DFT results

Calculations on the reaction O-[C3H9Si]* + Al(iBu)3 → O-Al(iBu)2* + [C3H9Si]iBu (Al(iBu)3 = triisobutylaluminium) at a full inhibitor layer of (dimethylamino)trimethylsilane (bound by SiMe3(NMe2) + H* → SiC3H9* + C2H7N; 2.8 per nm²) on amorphous SiO2 with 4.1 OH/nm² (surface cell area 1.45 nm²) with HSE06-D3(BJ)//r2SCAN+rVV10 (remark: not checked against measurements; one patch of a glass that a learned potential made; the slab has a lower form) yield a reaction energy to the adsorbed products, relative to the separated reactants of -0.72 eV and a reaction energy from the separated reactants to the separated products of -0.59 eV. With transition-state theory on rev-vdW-DF2//r2SCAN+rVV10, we obtain for the reaction RuCpEt(CO)2 → Ru(C5H5)Et(CO)* + CO* (RuCpEt(CO)2 = dicarbonyl(cyclopentadienyl)(ethyl)ruthenium) at a full inhibitor layer of acetic acid (bound by AcOH → C2H3O2* + ½ H2; 5.6 per nm²), less one molecule per cell, on pristine TiN(100) (1.78 nm² slab cell, gas phase at 10 Pa) (remark: not checked against measurements; with estimated vibrations) a lg(k/s⁻¹) for the reaction starting from the adsorbed state, 250 °C of -5.9. Calculations on MoCl5 adsorbed on a full inhibitor layer of (dimethylamino)trimethylsilane (bound by SiMe3(NMe2) + H* → SiC3H9* + C2H7N; 2.3 per nm²) on rutile SnO2(110) bearing 4.7 on-top (terminal) OH and 4.7 bridging OH per square nanometre (surface cell area 1.29 nm²) with optB88-vdW//r2SCAN+rVV10 (remark: not checked against measurements; sensitive to the slab's thickness) yield a non-dissociative adsorption energy (negative if bound) of -0.50 eV. Calculations on the reaction MoCl5 → MoCl4* + Cl* at a full inhibitor layer of butanethiol (bound by BuSH → C4H9S* + ½ H2; 5.9 per nm²), less one molecule per cell, on bare (100) face of copper (surface cell area 1.01 nm²) with rev-vdW-DF2//r2SCAN+rVV10 (remark: not checked against measurements; an inhibitor lifts off the surface, over an unknown barrier; includes a rearrangement of the surface; the inhibitors move aside, over an unknown barrier; the reference layer relaxed to a lower form; the top may be a constrained point on the way into the layer) yield an energy of the transition state with respect to the separated reactants of 0.28 eV and an E_TS(inhibited) − E_TS(uninhibited), each at its best site of 3.23 eV. Calculations on the reaction Ru(acac)3 → C15H20O6Ru* + H* (by C-H scission; Ru(acac)3 = tris(acetylacetonato)ruthenium) at a full inhibitor layer of aniline (bound by aniline → C6H6N* + ½ H2; 1.9 per nm²) on bare (0001) face of ruthenium (surface cell area 1.57 nm²) with rev-vdW-DF2//r2SCAN+rVV10 (remark: not checked against measurements) yield a reaction energy to the adsorbed products, relative to the separated reactants of -1.24 eV. With transition-state theory on optB88-vdW//r2SCAN+rVV10, we obtain for the reaction MoOCl4* + H2 → MoHCl4(OH)* on amorphous MoO3 with 4.1 OH per nm² (a model of molybdenum's native oxide), carrying the product of O-H* + MoCl5 → O-MoCl4* + HCl (with that O pulled off the surface) (1.46 nm² slab cell, gas phase at 10 Pa) (remark: not checked against measurements; from a constrained structure, not a true saddle; one patch of a glass that a learned potential made; the precursor's own reaction is doubtful; the product can fall back, so it assumes a further step that takes 1 s; with estimated vibrations) a log10(r_net / s⁻¹) per site at 150 °C, competing reactions neglected of -22.8, a log10(r_net / s⁻¹) per site at 250 °C, competing reactions neglected of -20.2, a log10(r_net / s⁻¹) per site at 350 °C, competing reactions neglected of -18.6 and a log10(r_net / s⁻¹) per site at 450 °C, competing reactions neglected of -17.4. Calculations on the reaction Ta(NMe2)5 → Ta(NMe2)4* + NMe2* (Ta(NMe2)5 = pentakis(dimethylamido)tantalum) on clean distorted cubic-phase TaN(100) (surface cell area 1.54 nm²) with rev-vdW-DF2//r2SCAN+rVV10 (remark: r2SCAN+rVV10 missed its lab check on barriers; a higher saddle may lie on the way; a structure isn't fully relaxed; its electronic state is in doubt; the ideal slab's distortion is peculiar to this cell; the saddle covers only part of the step; the saddle may be that of another motion) yield an energy of the transition state with respect to the separated reactants of -2.01 eV and a highest barrier measured from an on-path minimum of 1.80 eV. Calculations on the reaction O-[C6H11]* + MoCl5 → O-MoCl4* + [C6H11]Cl at a full inhibitor layer of 3-hexyne (bound by hexyne + H* → C6H11*; 2.7 per nm²), less one molecule per cell, on amorphous WO3 with 4.1 × 10¹⁴ OH/cm² (model of W native oxide) (surface cell area 1.46 nm²) with optB88-vdW//r2SCAN+rVV10 (remark: not checked against measurements; a higher saddle may lie on the way; from a constrained structure, not a true saddle; may be too low, as electrons probably enter the slab's coarsely sampled conduction band; one patch of a glass that a learned potential made) yield an energy of the transition state with respect to the separated reactants of 2.10 eV and an E_a from the adsorbed state of 3.14 eV. Calculations on the reaction C4H9S* → C4H8 + S* + H* at a full inhibitor layer of butanethiol (bound by BuSH → C4H9S* + H*; 0.8 per nm²) on bare a-HfO2 (surface cell area 1.19 nm²) with transition-state theory on rev-vdW-DF2//r2SCAN+rVV10 (remark: r2SCAN+rVV10 missed its lab check on layers' densities and losses; one patch of a glass that a learned potential made) yield an Arrhenius E_a of the forward reaction at 250 °C of 2.18 eV, a base-10 logarithm of the forward rate constant in s⁻¹ at 250 °C of -7.6, a log10 of the reverse rate constant in s⁻¹ at 250 °C of -2.0, an activation energy from the local Arrhenius slope for gaseous product desorption at 250 °C of 0.39 eV and a log10 k in s⁻¹ for the product desorption step at 250 °C of 12.6. With transition-state theory on r2SCAN+rVV10, we obtain for the reaction [C8H17O3P]H* + HfCp(NMe2)3 → [C8H17O3P]Hf(C5H5)(NMe2)2* + HNMe2 (HfCp(NMe2)3 = (cyclopentadienyl)tris(dimethylamido)hafnium) at a full inhibitor layer of octylphosphonic acid (bound by OctPO3H2 + NH2* → PC8H18O3* + NH3; 4.3 per nm²) on amorphous Si3N4 with 4.3 NH2 and 4.3 NH per nm² (1.16 nm² cell, gas at 10 Pa) (remark: not checked against measurements; from a constrained structure, not a true saddle; its edge-sharing tetrahedra may be unusually reactive; one patch of a glass that a learned potential made; the final products' energy is unknown; the slab has a lower form; with estimated vibrations) a log10(r_net / s⁻¹) per site at 150 °C, competing reactions neglected of -62.0, a log10(r_net / s⁻¹) per site at 250 °C, competing reactions neglected of -51.0 and a log10(r_net / s⁻¹) per site at 350 °C, competing reactions neglected of -43.5. With transition-state theory on HSE06-D3(BJ)//r2SCAN+rVV10, we obtain for the reaction O-H* + Ru(EtCp)(NC4H4) → O-Ru(NC4H4)* + EtCpH (Ru(EtCp)(NC4H4) = (ethylcyclopentadienyl)(pyrrolyl)ruthenium) on amorphous Al2O3 with 7.2 OH/nm² (1.11 nm² slab cell, gas phase at 10 Pa) (remark: r2SCAN+rVV10 missed its lab check on sticking probabilities; a lower path may exist; an upper limit; one patch of a glass that a learned potential made; the slab has a lower form) a log10(r_net / s⁻¹) per site at 150 °C, competing reactions neglected of -22.3, a log10(r_net / s⁻¹) per site at 350 °C, competing reactions neglected of -11.1 and a log10(r_net / s⁻¹) per site at 450 °C, competing reactions neglected of -9.2. With RPBE//r2SCAN+rVV10, we obtain for a full inhibitor layer of pinacolborane (bound by HBpin → BC6H12O2* + ½ H2) on bare (110) face of tungsten (1.48 nm² supercell, coverage of 2.7 molecules/nm²) (remark: r2SCAN+rVV10 missed its lab check on layers' densities and losses) an average ΔE of reaction per molecule of 0.49 eV. With transition-state theory on rev-vdW-DF2//r2SCAN+rVV10 (no better than guessing on published processes), we obtain for the initial uptake of RuO4 with no inhibitor on bare Ru(0001) versus GaN(0001), with OH on three in four of the top Ga atoms and H2O on the rest (precursor at 10 Pa) (remark: this method missed its lab check on sticking probabilities; first steps on ideal surfaces, not a film's selectivity; the limits are for a further step that takes 1 s or no time; the slab has a lower form; this approach missed its lab check on selectivity; uptake on GaN is rough; uptake on Ru(0001) may be too high) a lower bound on the uptake rate on Ru(0001) relative to that on GaN at 150 °C, as log10 of 12.5, a lower bound on the uptake rate on Ru(0001) relative to that on GaN at 250 °C, as log10 of 11.0, a lower bound on the uptake rate on Ru(0001) relative to that on GaN at 350 °C, as log10 of 10.0, an orders of magnitude by which uptake on Ru(0001) is faster than on GaN at 150 °C, upper limit of 23.3, an orders of magnitude by which uptake on Ru(0001) is faster than on GaN at 250 °C, upper limit of 22.1 and an orders of magnitude by which uptake on Ru(0001) is faster than on GaN at 350 °C, upper limit of 21.3. Calculations on tricarbonyl(trimethylenemethane)ruthenium adsorbed on a full inhibitor layer of (dimethylamino)trimethylsilane (bound by SiMe3(NMe2) → SiC5H14N* + H*; 2.7 per nm²), less one molecule per cell, on CoSi2(111) terminating in a Si-Co-Si sandwich layer, without adsorbates (surface cell area 1.10 nm²) with optB88-vdW//r2SCAN+rVV10 (remark: not checked against measurements) yield a non-dissociative adsorption energy (negative if bound) of -0.97 eV. With RPBE//r2SCAN+rVV10, we obtain for H2 adsorbed on a full inhibitor layer of ethanol (bound by EtOH → C2H5O* + ½ H2; 5.4 per nm²) on bare (0001) face of cobalt (surface cell area 1.47 nm²) (remark: r2SCAN+rVV10 missed its lab check on layers' densities and losses; a bond of the adsorbed molecule is much longer than in the gas) a non-dissociative adsorption energy (negative if bound) of 0.27 eV. Calculations on H2 adsorbed on AlN(0001) with θ(NH2) = 0.75 and θ(NH3) = 0.25 on top-layer Al, holding the chemisorbed fragment from N-H* + MoO2Br2 → N-MoO2Br* + HBr (1.00 nm² slab cell, gas phase at 10 Pa) with transition-state theory on ωB97M-V//r2SCAN+rVV10 (remark: not checked against measurements; the polar slab has an unscreened field; the precursor's own reaction is doubtful) yield a log10 of the fractional coverage of physisorbed or chemisorbed intact molecules in equilibrium with the gas at 250 °C, not counting reactions of -7.4. With transition-state theory on rev-vdW-DF2//r2SCAN+rVV10, we obtain for MoF6 adsorbed on bare (110) face of tantalum (1.23 nm² slab cell, gas phase at 10 Pa) (remark: this method missed its lab check on desorption; the adsorbed molecule has a nearly broken bond) a log10 of the fractional coverage of physisorbed or chemisorbed intact molecules in equilibrium with the gas at 250 °C, not counting reactions of 0.0. Calculations on the reaction Mo(NMe2)3* + H2 → MoH(NMe2)2* + HNMe2 on Cu2O(100) with 5.6 bridging OH per nm² (a model of copper's native oxide), carrying the product of O-H* + Mo(NMe2)4 → O-Mo(NMe2)3* + HNMe2 (1.43 nm² cell) with r2SCAN+rVV10 (remark: not checked against measurements; a structure isn't fully relaxed) yield a reaction energy from the separated reactants to the separated products of 0.87 eV and a gaseous product desorption energy of 0.97 eV. Calculations on the reaction RuCp2 → Ru(C5H5)* + C5H5* (RuCp2 = bis(cyclopentadienyl)ruthenium) on disordered RuO2 adlayer on Ru(0001) with surface OH coverage of 3.8 per nm² (model of native RuOx on Ru) (surface cell area 1.57 nm²) with RPBE//r2SCAN+rVV10 (remark: not checked against measurements; its electronic state is in doubt; one patch of a glass that a learned potential made) yield a reaction energy to the adsorbed products relative to the separated reactants (annealed surface) of 2.05 eV. Calculations on HfCl4 adsorbed on a full inhibitor layer of (dimethylamino)trimethylsilane (bound by SiMe3(NMe2) + H* → SiC3H9* + C2H7N; 2.8 per nm²), less one molecule per cell, on native oxide of Co metal (wurtzite CoO(0001) model, 5.7 bridging OH groups per nm²) (surface cell area 1.40 nm²) with r2SCAN+rVV10 yield a minimum Cl(molecule)–Co(surface) distance of 2.29 Å, a minimum Hf(molecule)–O(surface) distance of 2.04 Å, a height of the precursor's Hf relative to the undisturbed layer's topmost non-H atom of -0.5 Å and a net charge of the adsorbed molecule by Bader charge analysis of -0.15 e.